Calculated properties

Q: What does r²SCAN+rVV10 with HSE06 band edges give for interstitial Li in VO(PO4) (P4/n)?
A: The ε(+/0) − Ev is 2.23 eV and the Ec − ε(+/0) is 0.87 eV.

Q: What does DFT (r2SCAN) give for the (11-23) surface of YSc3(BO3)4 (R32) (ending in O over 2 O and B, from the bulk band edges)?
A: The electron affinity is 1.93 eV.